DFT (r2SCAN) gives the Fe₄Ge₃As (111̄) surface (#6) a surface energy of 1.29 J m-2. hybrid DFT (HSE06) gives Ca3PbS4 (R-3m) a calculated minimum direct energy gap of 3.02 eV. full matrix elements in PBEsol, on HSE06's bands predicts that RbNbO₃ (#99) has a hole mobility calculated with full matrix elements of 4.5 cm²/(V s). HSEsol gives Ba₃Ga₂Sb₄ (#62) a ΔEf of -0.85 eV atom⁻¹. r²SCAN+rVV10 gives PrBi₂O₄Br (#123) (remark: 4f moments left out) a total magnetic moment per atom of 0.00 Bohr magnetons per atom. hybrid DFT (HSE06) gives Ag2ZnSnS4 (I-42m) a total magnetic moment per atom of 0.00 Bohr magnetons per atom. r²SCAN+rVV10 predicts that AgZnGaTe₃ (#122) (temperature: 300) has a lattice contribution to the thermal conductivity at 300 K, maximized over direction (Boltzmann equation, r2SCAN functional) of 2.70 W/m-K, a Tr(κL)/3 of the isotopically pure material at 300 K (BTE, r2SCAN functional) of 2.51 W/m-K, a four-phonon contribution to the total scattering rate of heat-carrying phonons at 300 K (BTE, r2SCAN) of 18.0 %, a MFP below which phonons contribute 50% of κ_lat at 300 K (r²SCAN, BTE) of 117.2 nm, a r2SCAN phonon thermal conductivity in the a direction at 300 K from Boltzmann transport theory of 2.70 W/m-K and a phonon thermal conductivity along b at 300 K from r²SCAN Boltzmann transport calculations of 2.70 W/m-K. r²SCAN+rVV10 predicts that AgVOF₄ (#14) has a bulk modulus B of 36 GPa. DFT (r2SCAN) predicts that Al8BiAs7 (F-43m) has an electronic contribution to the dielectric constant from r2SCAN of 8.85. DFT (r2SCAN) gives Sc6SiSe5 (C2/m) a total magnetic moment per atom of 0.00 Bohr magnetons per atom. r²SCAN+rVV10 predicts that Na₃BiMg₂O₆ (#12) has an electron effective mass for density of states calculations of 0.48 m₀, a m*_DOS,h of 8.00 m₀, a minimum energy separation to the next conduction band for states near the CBM of 4.41 eV, a lightest principal electron mass of 0.45 m₀, an effective electron mass mn* in the direction of largest mass of 0.60 m₀ and a magnitude of the exchange splitting of the conduction band edge of 0.00 eV. PBEsol+U gives ScNb₂O₆ (#136) a static k value of 43.9. DFT (r2SCAN) gives SrCa₂Zn₄ (#71) a r2SCAN resistivity of a square wire of width 8 nm at 300 K, including any spin-orbit correction of 29.1 uOhm cm, a r2SCAN Drude scattering time τ of electrons at 300 K, including any SOC correction of 7.7 fs, a phonon-limited resistivity at 77 K from the Ziman formula (r2SCAN, including any spin-orbit correction) of 5.74 uOhm cm, a r2SCAN plasma energy including any spin-orbit correction of 4.73 eV, a (1/ρ)(dρ/dT) of the phonon-limited resistivity at 300 K in r2SCAN with any SOC correction of 0.346 % per K and a ratio of the resistivity along the least conductive direction to that along the most conductive of 1.54. r²SCAN+rVV10 gives the (22-1) surface of CaCd2Te3 (Cc) a surface energy of 0.42 J m-2. TASK predicts that Ba3Ga3NbSi2O14 (P321) has a calculated energy band gap of 4.75 eV. phonons alone in r²SCAN, at 300 K predicts that TiTaN (P4/nmm) has a mean free path of conduction electrons at 300 K with the r2SCAN meta-GGA of 5.5 nm. r²SCAN+U, with HSE06's ε∞ predicts that trirutile CoTa₂O₆ has a highest phonon frequency at Γ with the non-analytical term correction of 888 cm-1 and a static birefringence Δn(0) of 0.0019. DFT (r2SCAN) predicts that TlGaTe₂ (#140) has a total magnetic moment per atom of 0.00 Bohr magnetons per atom. r²SCANh gives K2NaGaAs2 (Ibam) a calculated energy band gap of 1.84 eV. r²SCAN+rVV10 gives Ga2GeTe (I-42d) a r2SCAN phonon thermal conductivity in the a direction at 300 K from Boltzmann transport theory of 11.05 W/m-K, a phonon thermal conductivity along b at 300 K from r²SCAN Boltzmann transport calculations of 11.05 W/m-K, a r2SCAN BTE lattice thermal conductivity along c at 300 K of 9.56 W/m-K, a MFP below which phonons contribute 50% of κ_lat at 300 K (r²SCAN, BTE) of 90.9 nm, a Tr(κL)/3 of the isotopically pure material at 300 K (BTE, r2SCAN functional) of 10.88 W/m-K and a four-phonon contribution to the total scattering rate of heat-carrying phonons at 300 K (BTE, r2SCAN) of 11.0 %. hybrid DFT (HSE06) predicts that HgGa₄P₄Se (#160) has a calculated energy band gap of 1.63 eV. DFT (r2SCAN) predicts that KNaTiO₃ (#15) has an atomic volume of 14.2 A^3/atom. HSEsol predicts that Zn₃PBr₃ (#6) has a static k value of 7.9. DFT (r2SCAN) predicts that Y₂MgNi₂ (#127) has a density of 5.25 g/cm^3, a decomposition energy (negative if stable) of 5 meV/atom, a cohesive energy Ec of 4.17 eV atom⁻¹ and a density of states at the Fermi energy of 0.72 per eV per atom. DFT (r2SCAN) predicts that BaZnGeSe₄ (#40) (remark: without LO-TO splitting) has a highest phonon wavenumber at q = 0 (without LO–TO splitting) of 296 cm-1. r²SCAN+U gives β-FeMoO₄ a lowest optical phonon frequency of -42 cm-1. DFT (r2SCAN) gives Ca₃Co₂O₆ (#167) a ΔEf of -2.37 eV atom⁻¹. DFT (r2SCAN) gives PrNiP (P63/mmc) a ΔEf of -1.24 eV atom⁻¹. r²SCAN+D4 gives Bi₂TeSe₅ (#11) a density of 5.99 g/cm^3 and a decomposition energy (negative if stable) of 87 meV/atom. r²SCAN+rVV10 gives IrSbS (#29) a density of 10.36 g/cm^3, a decomposition energy (negative if stable) of -117 meV/atom and a cohesive energy Ec of 5.09 eV atom⁻¹. Experiment gives IrSbS (pyrite type, P213) a density of 10.45 g/cm³ (298 K, ordered, X-ray density). hybrid DFT (HSE06) gives MgCd₂Te₃ (#36) a calculated minimum direct energy gap of 2.13 eV. r²SCAN+rVV10 predicts that the (110) surface of MgSnN2 (Pna21) (remark: may be polar) has a surface energy of 2.01 J m-2.